Computed values

- CuS2Cl (No. 20): LDA energy of formation -0.47 eV/atom
- MgRuPdIn (F-43m), -2.4% biaxial strain in the (111) plane: PBEsol lowest optical phonon at the zone centre (negative if imaginary) 157.4 cm⁻¹